Calculated properties

Calculations on a free-standing (112) film of 8 cation layers cut from tetragonal (P42/nmc) ZrO2 (indexed on a 3.6 × 3.6 × 5.2 Å cell, at -1.5% biaxial strain, bare) with r2SCAN+rVV10 (remark: the same calculation in HSE06 missed its lab check; the k-mesh can miss a band edge) yield an IP (bulk VBM, average of both sides) of 7.14 eV. Calculations on an m-Hf0.5Zr0.5O2 (010) slab in vacuum (P21/c, 6 cation layers) (Hf and Zr in alternate planes, with 4 H2O taken up on each face per 27 Å² cell) with r2SCAN+rVV10 (remark: not checked against measurements; some molecules are loosely bound and turn easily; sensitive to the arrangement of H; the k-mesh can miss a band edge) yield an ionization energy (IE) on the side with the higher vacuum energy of 6.89 eV, an ionization energy of the surface with the lower vacuum level of 5.71 eV, a χ (face with higher E_vac) of 2.47 eV, an electron affinity χ at the face with the lower vacuum level of 1.29 eV and a computed band gap (counting any surface states) of 4.41 eV. Calculations on a T-phase (P42/nmc) HfO2 (110) film with 6 layers of metal ions and vacuum on both sides (indexed on a 3.6 × 3.6 × 5.2 Å cell, at -1.5% biaxial strain, bare) with r2SCAN+rVV10 (remark: not checked against measurements; it may have no barrier to the lower form; only metastable; the k-mesh can miss a band edge) yield a mean IE of the two faces of 7.71 eV, an electron affinity χ (two-surface average) of 3.65 eV and a computed band gap (counting any surface states) of 4.07 eV.